Task: estimate the DFT-HSE06 result for the (110) surface of Hf4RuZn3 [P4/mmm] (4.6 Å film).
Answer: work function φ 4.22 eV